DFT results

[DD-r2SCANH with spin-orbit coupling] CaY2BeO5 (Pnma, no. 62): calculated band gap = 5.83 eV
[DD-r2SCANH with spin-orbit coupling] ordered Zr1.75Ti0.25MoO12P2 (P1, no. 1): excess of the least direct gap over the band gap by DD-r2SCANH = 0.02 eV
[r²SCAN] Sc5In2O2 (Imma, no. 74) (remark: the magnetic order is undecided): largest atomic moment = 0.08 μB, magnetisation = 0.04 T, size of the spin polarisation at Fermi level = 31 %, lead of parallel spins over the best other order = 1 meV per magnetic atom
[r²SCAN] HfCu2 (103) (I4/mmm, no. 139): work function = 4.25 eV
[r²SCAN] Cu9Si2O8(NO3) (P1, no. 1): calculated band gap = 0.46 eV
[r²SCAN] Ti3BiTe (P4/nmm, no. 129): net magnetic moment = 0.08 μB/atom
[r²SCAN] ScNi4Sn (111) (F-43m, no. 216), spin-restricted: surface energy = 1.65 J/m2
[HSE] Sr7Mn4FeSb4O24 (P1): volume = 12.4 Å³/atom
[r²SCAN] TlBiS2 (P-1, no. 2), spin-restricted: formation energy = -0.43 eV/atom
[r²SCAN] SnVO4 (Cmmm): bulk modulus = 234 GPa
[r2SCAN+U+rVV10] CaNi4O8 (R-3m, no. 166): shear modulus = 60 GPa, Young's modulus = 153 GPa
[r²SCAN] Zr3N (R-3c, no. 167), point defect F_i: binding energy of one added F atom = 4.02 eV, volume that one added F atom takes up = 2.3 Å³, change of the cell's net moment with one F atom added = 0.00 μB